At the HSE06 level, interstitial Mn in cristobalite-like GeSe2 in I-42d shows a shortest Mn–Se bond length, q = +2 of 2.58 Å, a shortest Mn–Se bond length, q = 0 of 2.50 Å and a shortest Mn–Se bond length, q = -2 of 2.49 Å. At the r²SCAN+rVV10 level, a Mn interstitial in alpha-As2Se3 (remark: this charge state isn't settled) shows a shortest Mn–Se bond length, q = 0 of 2.36 Å.